Calculated properties

Sr2Y2Cu2SeSTe4 in Amm2 was studied in r²SCAN, where its mean distance from S to its 2 nearest neighbours equals 2.467 Å.
Within GGA-PBEsol, InSnI3(110) surface in C2/m (17.2 Å thick layer) is found to have a theoretical smallest direct gap of 1.419 eV.
Within mBEEF, a neutral Mo vacancy defect in WMoGe2Si2 in P4/mmm (periodic cell with 24 atoms) is found to have a density of states within about 0.4 eV of the Fermi level of 0.216 states/eV per atom.
Cu4Rh2Al9 in R3 was studied in GGA-PBEsol, where its theoretical band gap equals 0.00 eV.
Within HSEsol, Fe6SiGe2(10-10) surface in P-62m (22.3 Å thick layer) is found to have a theoretical band gap of 0.00 eV.
BiNbO4(110) surface in Cmc21 (3.8 Å thick layer) was studied in LDA, where its electron affinity equals 4.32 eV.
Within MS-PBEl, a substitutional Co impurity at the Fe site in Heusler MnFe2Si (1 out of 16) (remark: doubtful) is found to have a density of states within about 0.4 eV of the Fermi level of 0.625 states/eV per atom, a spin polarisation near the Fermi level of 96.28 %, a net spin moment of the cell of 25 μB and a largest spin moment on one atom of 2.652 μB.
Within BEEF-vdW, La3Au2Si4 in C2/m (remark: doubtful: it includes the strain energy of another functional's geometry) is found to have an energy of formation of -0.78 eV per atom.
Within GGA-PBEsol, a (100) film of YAu (about 11 Å thick, with Pd for the outermost Au) is found to have a work function of 3.49 eV.
Within GGA-PBEsol, V8Au2AlSiB4 in Imm2 is found to have a density of states within about 0.4 eV of the Fermi level of 0.529 states/eV per atom and an energy of mixing from V4AuAlB2 and V4AuSiB2 in the P-6m2 structure of -3.162 meV/atom.
Hg substituting for Au in Pd3AuBi6Sb2 in R-3 (1 in 4) was studied in r²SCAN, where its density of states within about 0.4 eV of the Fermi level equals 0.427 states/eV per atom.
Sc2Mn3Zn3Cd in Cm was studied in r2SCAN+rVV10, where its density of states within about 0.4 eV of the Fermi level equals 0.599 states/eV per atom.